Simulation summary

1. NbAu4 (I4/m), (110) surface, 13.5 Å film: MS-PBEl density of states N(E) averaged over approximately E_F ± 0.2 eV 0.545 states/eV per atom
2. Sc6Mg2N (111) surface (Fm-3m), 20.9 Å slab: HISS density of states N(E) averaged over approximately E_F ± 0.2 eV 0.591 states/eV per atom
3. Ti4SiC2S (P-6m2): HSE06 density of states N(E) averaged over approximately E_F ± 0.2 eV 0.311 states/eV per atom
4. CrW (110) surface (Pm-3m), 10.6 Å slab: r²SCAN density of states N(E) averaged over approximately E_F ± 0.2 eV 0.779 states/eV per atom
5. Y2Sb (I4/mmm), (100) surface, 4.4 Å film: r²SCAN density of states N(E) averaged over approximately E_F ± 0.2 eV 1.513 states/eV per atom
6. GaCoRhFe (F-43m): PBEsol density of states N(E) averaged over approximately E_F ± 0.2 eV 0.620 states/eV per atom, average Fermi velocity 3.116 10⁵ m/s, degree of spin polarisation around E_F -31.10 %, isotropic shear modulus μ (Hill approximation) 67.88 GPa, Hill Young's modulus E_H 183.9 GPa, single-crystal elastic constant C11 248.7 GPa
7. Ba5Mg4Ga (P4/mmm), (110) surface, 8.8 Å film: PBEsol density of states N(E) averaged over approximately E_F ± 0.2 eV 1.099 states/eV per atom
8. Ca4PtAu (P4/mmm), (101) surface, 12.1 Å film: mBEEF density of states N(E) averaged over approximately E_F ± 0.2 eV 0.342 states/eV per atom
9. BaIrCu (C2/m), (100) surface, 5.3 Å film: MS1 density of states N(E) averaged over approximately E_F ± 0.2 eV 0.428 states/eV per atom
10. Cu2AgNi (100) surface (I4/mmm), 7.5 Å slab: LDA (remark: doubtful) density of states N(E) averaged over approximately E_F ± 0.2 eV 0.604 states/eV per atom
11. ZnAg2Sc (110) surface (Cmcm), 10.2 Å slab: PBEsol density of states N(E) averaged over approximately E_F ± 0.2 eV 0.477 states/eV per atom
12. GaFeMn (I4mm): HSE06 density of states N(E) averaged over approximately E_F ± 0.2 eV 0.190 states/eV per atom, degree of spin polarisation around E_F 58.51 %, highest spin moment of any atom 3.507 μB